Calculated properties

Formula, Symmetry, System, Functional, Remark, Result
cubic PdRuLa2(110) surface, Fm-3m, 7.5 Å film, HSE06, doubtful: it includes the strain energy of another functional's geometry, surface energy 0.98 J/m²
tetragonal Zn3Au4Ni(110) surface, P4/mmm, 6.6 Å film, AM05, -, calculated band gap 0.00 eV
monoclinic SiTeS, C2, -, HSE06+D3(BJ), -, volume 28.0 Å³ per atom
hexagonal TaZr2HfN4, P-6m2, "neutral Zr(Hf), 32-atom cell, from the pure elements", PBEsol, -, defect formation energy -0.04 eV
cubic CmAs(001) surface, Fm-3m, 5.8 Å film, PBEsol, -, density of states within about 0.2 eV of the Fermi level 0.163 states/eV per atom; largest spin moment on one atom 6.660 μB
rhombohedral PdBaGe2, R-3m, -, LDA, doubtful: it includes the strain energy of another functional's geometry, energy of formation -0.69 eV per atom
alpha-UO3, P-3m1, "Cl(O) (2-fold site), 1 in 27", LDA+U, -, net spin moment of the cell 1 μB; largest spin moment on one atom 1.040 μB
tetragonal Ti2HfGe2(100) surface, P4/mbm, 10.4 Å film, HSE06, doubtful: it includes the strain energy of another functional's geometry, surface energy 2.32 J/m²
AgAuIn2Te8, P-1, -, r²SCAN, doubtful: the cell and its end members may not have kept one structure, energy of mixing from AuInTe4 and AgInTe4 in the C2/m structure 0.023 meV/atom
Hf4TiV2N7, R3m, "Nb substituting for Hf (site 4 of 4), 8.33% Nb", PBEsol, "doubtful: the cells may differ in a second way, such as a distortion that only some of them made, so their differences needn't come from the stated change", lattice constant a 3.095 Å; lattice constant c 52.03 Å; mean distance from the doped site to its 6 nearest neighbours 2.239 Å; change in volume per atom -0.150 %
TiSiO4, Pmmm, -, PBE0, -, calculated band gap 3.60 eV
cubic ZnAuGe(110) surface, F-43m, 8.6 Å film, optB88-vdW, -, work function 4.55 eV
Hf2PdSi2, C2/m, "(100) surface, 13.4 Å film", r²SCAN, -, work function 4.14 eV
WCoGe2Si2, P4/mmm, -, PBEsol, -, bulk modulus 185 GPa
PdAuIn, R-3m, "(11-20) surface, 6.6 Å film", HSEsol+SOC, -, calculated band gap 0.00 eV
SrFeRuO6, P312, -, MGGAC, doubtful, mean electron mass 3.54 electron masses
Y3ScIn4, P4/mmm, "neutral In vacancy (8-fold site), 32-atom cell, from the pure elements", r²SCAN, -, defect formation energy 1.39 eV
cubic RhAsTe(001) surface, P213, 15.4 Å film, OFR2, -, calculated smallest direct gap 0.328 eV
orthorhombic InAuSr(100) surface, Pnma, 11.5 Å film, r2SCAN+SOC, -, work function 3.81 eV
orthorhombic Sn2Au2CuAg(100) surface, Immm, 6.0 Å film, r²SCAN, doubtful, density of states within about 0.2 eV of the Fermi level 0.261 states/eV per atom
monoclinic Ta2Cd3ZnN6, C2/m, -, PET-OMAD-S (machine-learned potential), -, energy of formation -0.28 eV per atom
trigonal CrSnInF6, P3, "free-standing 2D crystal, 1 layer", vdW-DF, -, energy of formation -2.42 eV per atom
tetragonal Nb2Sr3O7, I4/mmm, -, optB86b-vdW, -, density of states within about 0.4 eV of the Fermi level 0.232 states/eV per atom
La5YAg4, P4/mmm, "(110) surface, 7.9 Å film", HSE06, -, work function 2.82 eV